Simulation summary

intermetallic Au2CuSn3 (P6_322, No. 182), (11-20)-oriented surface, film thickness 11.1 Å by DFT-HSE06 -> computed band gap Eg 0.00 eV
ScSbTe (I4/mmm) by DFT-HSE06 -> computed band gap Eg 0.00 eV
Zr4NiGa (I422), (100) surface, 10.0 Å film by DFT (LDA) -> computed band gap Eg 0.00 eV
intermetallic Co3AuSn2 (P-3m1, No. 164), (10-10)-oriented surface, film thickness 7.5 Å by PBEsol+DMFT -> computed band gap Eg 0.00 eV
intermetallic Rh2Al3 (P-3m1, No. 164), (0001)-oriented surface, film thickness 10.2 Å by DFT-r2SCAN -> computed band gap Eg 0.00 eV
CmCd3O4 (Pm-3m, No. 221) by HSEsol (remark: doubtful) -> computed band gap Eg 0.00 eV
Sr2TaNO3 (Cmcm, No. 63) by PBE0-1/3 -> computed band gap Eg 3.28 eV
KTlS (potassium thallium sulfide) (P2_1/m, No. 11), (100)-oriented surface, film thickness 11.1 Å by DFT-PBEsol -> computed band gap Eg 1.52 eV
intermetallic Y6GaSn2 (P-62m, No. 189) by DFT-HSE06 -> computed band gap Eg 0.00 eV
intermetallic Ni4Cu4AlIn5 (Amm2, No. 38) by DFT-HSE06 -> computed band gap Eg 0.00 eV
Ni2ZrGe2 (nickel zirconium germanide) (I4/mmm, No. 139), (100)-oriented surface, film thickness 3.8 Å by DFT-PBEsol -> computed band gap Eg 0.00 eV
intermetallic MgRh5Zn4 (P4/mmm, No. 123), (110)-oriented surface, film thickness 6.4 Å by DFT-r2SCAN -> computed band gap Eg 0.00 eV
intermetallic V5Au (Cmmm, No. 65), (100)-oriented surface, film thickness 8.7 Å by HISS -> computed band gap Eg 0.00 eV
Cs2Tl3Cl5 (C2/m) by HSEsol -> computed band gap Eg 3.89 eV
hexagonal La2O3 (P-3m1, No. 164), (10-11)-oriented surface, film thickness 8.9 Å by DFT-HSE06 -> computed band gap Eg 2.13 eV [measured: bulk La2O3 (P-3m1): band gap = 6.0 eV (approximate)]
WPt3 (Pmmn), (100) surface, 4.5 Å film by MS-PBEl -> computed band gap Eg 0.00 eV